monoclinic Al1 As3 Ga2 In1 Sb1 [Cm] by HSEsol (remark: doubtful: it includes the strain energy of another functional's geometry) → formation energy referenced to the Cm phases of InGa₂AlSb₄ and InGa₂AlAs₄ 4.792 meV atom⁻¹